compound, system, functional, remark, result
a free-standing (011) film of 2 cation layers cut from polar orthorhombic (Pmn21) HfO2, "indexed on a 3.4 × 5.1 × 3.8 Å cell, bare, faces named by its polarization as cut", r²SCAN on r²SCAN+rVV10 geometries, "not checked against measurements; the film left that phase as it relaxed, and what it became depends on the search", "surface excess energy per unit area relative to the parent crystal, averaged over both sides 1.097 J/m2; ΔE vs. bulk monoclinic (P21/c) 868.9 meV per cation; electron potential energy in vacuum outside the positive polar surface minus that outside the negative one 0.00 eV"
a free-standing (111) film of 5 cation layers cut from cubic (Fm-3m) ZrO2, with 4 H2O taken up on each face per 45 Å² cell, PBEsol on r²SCAN+rVV10 geometries, "not checked against measurements; the film left that phase as it relaxed, and what it became depends on the search", "surface excess energy per unit area relative to the parent crystal and gaseous H2O at 0 K, averaged over both sides -0.579 J/m2; excess energy over the bulk monoclinic (P21/c) polymorph and free H2O molecules at 0 K -18.2 meV per cation"
Pca2_1 Hf0.5Zr0.5O2 (011) slab in vacuum (7 cation layers), "polarization along the c axis, alternating Hf/Zr layers, bare surfaces", HSE06 on r²SCAN+rVV10 geometries, not checked against measurements; includes the effect of the field from its faces' net charge; it may have no barrier to the lower form; only metastable, "surface excess energy per unit area relative to the parent crystal, averaged over both sides 1.648 J/m2; ΔE vs. bulk monoclinic (P21/c) 617.4 meV per cation"